Computed values

Formula & Symmetry & Functional & Result \\
\hline
Ti2MnNiPt2Ga2 & P-4m2 & DFT-r2SCAN & site moments (Ni) 0.43 μB \\
Ni$_4$PtSn & #191 & DFT-r2SCAN & site moments (Ni) 0.56 μB; site moments (Pt) 0.13 μB \\
MgFePdPt & #216 & DFT-r2SCAN & site moments (Fe) 3.43 μB; site moments (Pd) 0.15 μB; site moments (Pt) 0.25 μB \\
Y2MnIr3 & R-3m & DFT-r2SCAN & site moments (Y) -0.10 μB; site moments (Mn) 3.41 μB \\
Fe$_4$Rh$_5$Pt & #123 & DFT-r2SCAN & site moments (Pt) 0.42 μB \\
Na2CeNpTe4 & P2/m & r²SCAN+rVV10 & site moments (Ce) 1.06 μB; site moments (Np) 3.84 μB \\
Ag$_2$VF$_8$ & #12 & r²SCAN+rVV10 & site moments (Ag) 0.31 μB \\
NaMg(CO$_3$)$_2$ & #148 & DFT-r2SCAN & site moments (O) 0.11 μB \\
Ti$_3$MnAl$_2$ & #65 & DFT-r2SCAN & site moments (Mn) -0.67 μB \\
Li$_2$PaPuCl$_8$ & #2 & r²SCAN+U & site moments (Pa) 1.22 μB; site moments (Pu) 5.19 μB \\
TlBiCoF$_6$ & #143 & r²SCAN+U & site moments (Co) 2.64 μB \\
Sr$_3$SbO$_6$ & #148 & DFT-r2SCAN & site moments (O) 0.16 μB \\
Cs$_3$ScNp$_2$Te$_6$ & #12 & r²SCAN+rVV10 & site moments (Sc) 0.03 μB; site moments (Np) 3.85 μB \\
MnFe$_3$Co$_4$ & #229 & DFT-r2SCAN & site moments (Mn) 3.30 μB; site moments (Fe) 3.05 μB; site moments (Co) 1.84 μB \\
Rb$_3$NaU$_2$Se$_6$ & #12 & r²SCAN+rVV10 & site moments (U) 2.06 μB \\
Rb$_5$ZnO$_2$Te & #123 & r²SCAN+rVV10 & site moments (O) 0.03 μB \\